First-principles data

| Formula | Space group | Case | Method | Remark | Result |
|---|---|---|---|---|---|
| cubic titanium carbide (TiC) | No. 225 | interstitial vanadium atom | PBEsol on r²SCAN geometries | not checked against measurements | solution energy (against bulk V) 6.95 eV |
| an N dangling bond (backed by three Ga) with added F near the interface of Si3N4 on the polar faces of GaN | - | 1.1 Å into the GaN from interface 2, the N face, (000-1), of GaN against Si3N4 | DFT-HSE06 | one site in one model; the site was built around H, so may be tight; a lower structure may be missing; the passivant doesn't stay bonded at the defect; the defect moves or rebonds away from this site; not checked against measurements | binding energy (positive if bound) relative to interstitial F 4.9 Å into the GaN (Fermi level at the CBM of GaN) 1.51 eV |
| MoF6(g) + 7/2 SiH2I2(g) → MoSi2(s) + 3/2 SiF4(g) + 7 HI(g) | - | - | r²SCAN+rVV10//rev-vdW-DF2 | this method missed its lab check, putting depositions too far uphill | electronic reaction energy -3.69 eV; reaction free energy with each gas at 1 bar (200 °C) -6.09 eV; reaction free energy with each gas at 1 bar (300 °C) -6.53 eV; reaction free energy with each gas at 1 bar (400 °C) -6.97 eV |
| TiN(111) with a mixed O/OH termination (O:OH = 2:1) filling all sites of the next N layer | - | C atom (in C8H27HfN4; bonded to 3 H and N; one of 8 alike) of reacted Hf(NMe2)4 (turned into C8H27HfN4 (with H3 from the slab, on O)), adsorbed at a surface density of 0.62 × 10¹⁴ per cm² | RPBE ΔSCF on r²SCAN+rVV10 geometries | its lab check passed, but had no case like this; an idealized termination; other products may be lower; the hole is probably overscreened in this small cell | core-level C 1s binding energy (from the Fermi level, calibrated to one measured line) 287.20 eV |
| bilayer of α-In2Se3-type In2Te3 (fourfold side down) sliding from AbBcA BaAcB to AbBcA CbBaC stacking | - | site order: bottom to top, uppercase = anion | DFT (LDA) | not checked against measurements; rough, as the gap is nearly or fully closed; a layer's own planes slip at some shifts, so it may keep its form only by symmetry | change in the electrostatic potential step (vacuum above minus below) -10.1 mV; switchable 2D polarization (half the magnitude of the change in the vertical dipole per area) 0.045 pC/m; peak interlayer shear stress (out of AbBcA CbBaC stacking) 485 MPa |
| C_O with added F near the a-Al2O3/a-InGaZnO4 interface | - | z = 6.3 Å into amorphous InGaZnO4, with z = 0 at interface 2 | DFT-HSE06 | one site in one model; shallow levels aren't counted; includes a wider rearrangement of the stack; its depth differs with its charge | stable charge with the Fermi level at the VBM of amorphous InGaZnO4 5 e |
| interstitial B at the coincidence interface of Si-terminated CoSi2(111) with β-Si3N4(0001) | - | A = 0.49 nm² per solute, coincidence lattice of 4:1 surface meshes, azimuthal rotation 0°, Si3N4 strained by -1.2% and -1.2% | DFT-r2SCAN | this method missed its lab check; an idealized interface, with no sites tried inside the Si3N4; it's nearly two separate defects in one place; depends on the coverage, as the cell is narrow; the fracture surfaces are metastable | Rice-Wang change in the work of separation per solute atom (negative if embrittling) (solute on the CoSi2 fracture surface) -0.24 eV; change in the work of separation per area (solute on the CoSi2 fracture surface) -0.08 J/m² |
| a shorted capacitor of polar (Pca21) Hf0.5Zr0.5O2 (111) between Pt(111) electrodes | - | 6 cation planes thick, ordered alloy, fcc Pt strained to fit the film, abrupt single-domain model, polarization counted from cubic fluorite, with 1/2 H added for each outermost cation at its top interface, polarized away from the top interface | RPBE on r²SCAN+rVV10 geometries | the same calculation in HSE06 missed its lab check | electron barrier (interface that the polarization points away from) 1.86 eV; electron barrier (interface that the polarization points toward) 2.10 eV; hole barrier (interface that the polarization points away from) 2.26 eV; hole barrier (interface that the polarization points toward) 2.02 eV |
| amorphous In-Ga-Zn oxide (In:Ga:Zn = 2:1:2) | - | Zn atom (bonded to 4 O; 2.41 Å from the defect) at an O vacancy holding one H (charge +1; as H on metal; the missing O was bonded to 1 In, 1 Ga and 1 Zn; nearest metals Ga at 1.7 Å, In at 2.3 Å, Zn at 2.4 Å, In at 3.3 Å and Zn at 3.3 Å) | HSE06 on r²SCAN geometries | such values missed their lab check; a learned potential made the glass | quadrupole coupling C_Q of ⁶⁷Zn 23.6 MHz |
| glassy Ga2O3 | - | Ga atom (bonded to 6 O at 1.95 to 2.13 Å), melt-quench model no. 5, without defects | DFT-r2SCAN | such values missed their lab check; a learned potential made the glass; the sign means little, as η is near 1 | quadrupole coupling C_Q of ⁷¹Ga -3.9 MHz; field-gradient asymmetry η 0.96 |
| W(CH3)6* → W(CH2)(CH3)5* + H* on I-precovered, Si-terminated tetragonal WSi2(112) (4.8 I/nm²) | - | cell cross-section 1.24 nm^2 | RPBE//rev-vdW-DF2 | the surface itself rearranges; the layer rearranges into a higher form than its reference, and a lower one may exist; a lower path, on which other bonds change too, may exist; only an estimate, as no saddle converged | energy of the transition state relative to the gas-phase reactant 4.12 eV |
| unpassivated (110) face of rutile-structured SnO2 | - | ordered monolayer of the sulfonic acid C4H10O3S (R-SO3H → RSO3* + H*, R = butyl, H* on a surface anion), 2.33 molecules per square nanometre, with 1 in the computational cell | rev-vdW-DF2 | sensitive to the slab's thickness | number of gauche bonds in the tails 0 per cell; mean number of bonds to the surface 2 per molecule; mean bond length from the molecule's O to the surface's Sn 2.22 Å |
| wurtzite GaN | P63mc | P on N's site next to interstitial F, charge +3, C1 symmetry, atom: the defect's P, with 2 N and 5 Ga as neighbours | DFT-r2SCAN | the structure may be metastable in r2SCAN | single-atom (Einstein) wavenumber (stiffest axis, with all other atoms held) 517 cm-1; single-atom (Einstein) wavenumber (middle axis, with all other atoms held) 478 cm-1; single-atom (Einstein) wavenumber (softest axis, with all other atoms held) 424 cm-1 |
| substitutional Ir at the Ta site 1.3 Å below the Al-terminated Al3Ta(110) surface | - | - | BEEF-vdW on rescaled rev-vdW-DF2 geometries | the same calculation in rev-vdW-DF2 missed its lab check on pure metals | substitution energy (Ir taken from solid Ir, Ta returned to solid Ta) -0.06 eV; segregation energy (from the like site 4.0 Å deep, negative if this site is favored) 0.09 eV |
| interstitial H in amorphous In2O3 (in cells of 150 atoms) | - | average over sites | DD-PBE0 | a learned potential made the glass; not checked against measurements; some of its traps are shallow in r2SCAN, and may ionise in a larger cell | transition level below conduction band (+1/-1) -1.08 eV; transition level below conduction band (+1/-1, after any downhill hop at each charge) -1.11 eV |
| Si substituting for Hf near the a-HfO2/a-In3GaZn2O8 interface | - | interface 1, depth 0.2 Å into a-In3GaZn2O8, 6 oxygen neighbors | DFT-HSE06 | one site in one model; a metastable level; the glass itself may hold the carrier; includes a wider rearrangement of the stack; this method missed its lab check; includes rebonding | mass-weighted displacement ΔQ between the charge states (+1/0) 22.8 amu^½ Å |
| loss of one H atom from adsorbed CH3NN to the Pt(111) surface, leaving CH2NN* and H* | - | - | optB88-vdW//rev-vdW-DF2 | not checked against measurements | reaction energy (each species adsorbed separately) 0.28 eV |
| Cu | Fm-3m | ordered alloy with Ca on 1 of 16 Cu sites, neutral Cu15Ca cell of symmetry Im-3m | DFT-r2SCAN | - | mean lattice constant a (of the host's cell) 3.671 Å |
| SiO2 film on (1-100)-oriented 4H-SiC | - | Si atom (bonded to 3 C at 1.89 to 1.97 Å and 1 Si at 2.59 Å; 1.9 Å from the defect's centre; 1.9 Å into the 4H-SiC from the interface) at a C vacancy (charge -2; 3.7 Å into the 4H-SiC from the interface) in a stack | r²SCAN ΔSCF on HSE06 geometries | atoms' shifts narrowly missed their lab check; one small model of the interface; the frozen core made Si's shifts 12% too large in test molecules | core-level Si 2p binding-energy shift (relative to the mean line inside the 4H-SiC without the defect) -1.93 eV |
| Si(111):OH (one OH bound to each first-layer Si) | - | etch step (*Si)3Si(OH) + H2O(g) + H2O(g) → (*Si)2Si(OH)2 + *SiH + H2O(g) (H2O breaking the Si-Si back bond, with a second H2O as the proton's relay), supercell cross-section 1.15 nm² | r²SCAN+rVV10 | the saddle covers only a later part of the step | zero-point correction to the activation barrier (from the adsorbed state) -0.19 eV; zero-point correction to the transition-state energy (relative to the separated reactants) 0.06 eV |
| polar orthorhombic Hf0.5Zr0.5O2 (space group 29) with cation-site Ba at 3.12% and compensating O vacancies on 1.56% of the O sublattice | - | epitaxial constraint: polar phase (111), biaxial strain -2%, orientation of lowest energy for this phase, 1 SQS, Zr16Hf15BaO63 | DFT-r2SCAN | not checked against measurements | shortest edge of the pseudocubic cell 5.021 Å; middle edge of the pseudocubic cell 5.070 Å; longest edge of the pseudocubic cell 5.239 Å |
| fluorinated wurtzite ZnO(0001), with 5.6 bridging F per nm² | - | etch step *ZnF2 + *O + HF(g) + H2O(g) → *ZnF2-F + *O-H + H2O(g), where F is shared with Zn and Zn (HF splitting its H-F bond over ZnF2 and O, with H2O as the proton's relay), 1.08 nm^2 surface supercell | ωB97M-V//r²SCAN+rVV10 | not checked against measurements; a higher saddle may lie on the way; the barrier may be largely the molecule's release from another site; the polar slab has an unscreened field | activation barrier (from the adsorbed state) 1.33 eV; transition-state energy (relative to the separated reactants) -0.65 eV |
| uncovered (111) face of aluminum | - | band of the antisymmetric Al-F stretch of F bonded to two Al (one mode per cell) at the reacting site after the step MoF6 → MoF5* + F*, supercell cross-section 1.1 nm² | rev-vdW-DF2 | the product may have lower forms | mean length of the stretching bonds 1.922 Å |
| pre-reaction complex of the gas-phase protolysis Hf(CH3O)4 + N2H4 → Hf(NH2NH)(CH3O)3 + CH3OH | - | singlet state | PBE0-D3(BJ)//ωB97X-D3(BJ) | not checked against measurements | enthalpy at 298 K relative to the separated reactants -67.0 kJ/mol |
| Q³ α-cristobalite SiO2(101) surface (4.9 SiOH nm⁻²) | - | band of the O-H stretch of weakly hydrogen-bonded OH bonded to Si (2 modes per cell) at the reacting site after the step Ta-O-H* + HfCl4 → Ta-O-HfCl3* + HCl (earlier: TaCl5 binds at O-H and loses Cl as HCl, then H2O replaces the grafted group's Cl with OH, releasing HCl (four times)), supercell cross-section 1.6 nm² | DFT-PBEsol | not checked against measurements; the product may have lower forms | infrared intensity (per cell, field normal to the surface) 110 km/mol |
| bare Re(0001) | - | ordered monolayer of the thiol C8H18S (R-SH → RS* + ½ H2, R = octyl), 5.08 molecules per nm², 1 per cell | BEEF-vdW on rev-vdW-DF2 geometries | not checked against measurements | reaction energy per molecule (from the uncoated surface and the gas, negative if favourable) -2.04 eV; work function of the uncoated surface 5.22 eV |
| zinc-blende Si0.5Ge0.5 | - | Re substitutional on Si, an ordered alloy, charge 0, spin 1/2, about D2d symmetry, nucleus: Ge with 3 Si at 2.41 Å and 1 Re at 2.42 Å, 2.42 Å from the atom with the most spin, mean of 4 alike | r²SCAN on HSE06 geometries | the isotropic part lacks core polarization | isotropic ⁷³Ge hyperfine coupling a 12.8 MHz; axial ⁷³Ge hyperfine coupling b (A∥ = a + 2b) 0.73 MHz |
| uncovered (110) face of molybdenum | - | I atom (bonded to Ti, and to 2 Mo of the surface; one of 2 alike) of intact adsorbed TiI4, adsorbed at a surface density of 0.89 × 10¹⁴ per cm² | RPBE ΔSCF on r²SCAN+rVV10 geometries | its lab check passed, but had no case like this; partly dissociated, with a bond stretched by over 18%; at best metastable, as a reacted form is lower | core-level I 3d5/2 binding energy (from the Fermi level, calibrated to one measured line) 620.25 eV |
| reaction CoCp(CO)2* + O* → Co(cyclo[CCHCHCHCH])(CO)2* + OH* on Co(0001) | - | - | harmonic transition-state theory on r²SCAN+rVV10//rev-vdW-DF2 | the same calculation in rev-vdW-DF2 missed its lab check on barriers; a ligand is bound by another atom than usual; its magnetic state may differ from rev-vdW-DF2's; an adsorbate's ring lies on the surface, and has nearly left its metal | log10 of the backward rate constant in s⁻¹ (300 °C, per site at unit coverages) 4.9 |
| the aqueous cleavage of the Zn-O bond of Zn(OH)(H2O)2-OIn(OH)2(H2O) (a cluster model of an oxide of In, Ga, Zn or Sn, such as IGZO or ITO) by H2O2 (keeping its O-O bond) | - | 3 further explicit waters, etchant at 1 mol/L, a path on which the metal first binds the new group | ωB97M-V/C-PCM//B3LYP-D4 | this method missed its lab check; the metal has fewer neighbors than in many solids, so may react far more easily than its film; the metal may hold too few waters; ωB97M-V's barriers on metals are below measured ones; forms with a further bridge, which can be much lower, were left out | Gibbs energy barrier at 25 °C (largest rise from the reactants or any minimum reached first) 32.5 kJ/mol; log10 of the Eyring rate per bond in s⁻¹ (25 °C, 1 mol/L of etchant) 7.1 |
| corundum (alumina) | - | complex formed by a Hf substitutional on Al and a N substitutional on O, charge +1, spin 1/2, about C1 symmetry, nucleus: Hf with 5 O at 1.97 to 2.14 Å and 1 N at 2.16 Å, part of the defect, 2.16 Å from the atom with the most spin | DFT-HSE06 | - | net spin on the atom (in its Voronoi cell) 0.015 electrons; net s spin on the atom (in its PAW sphere) 0.001 electrons; net p spin on the atom (in its PAW sphere) 0.005 electrons; net d spin on the atom (in its PAW sphere) 0.004 electrons |
| anatase titanium dioxide | No. 141 | Ce substitutional on Ti | DFT-HSE06 | this charge state isn't settled | distance from the Ce atom to its nearest neighbour, O (charge +4) 2.08 Å; displacement of the Ce atom from the lattice site (charge +4) 0.15 Å |